With DFT-r2SCAN, we obtain for the (010) facet of ordered InP0.5As0.25Sb0.25 (#8) (4.4 Å film) an electron affinity of 3.55 eV.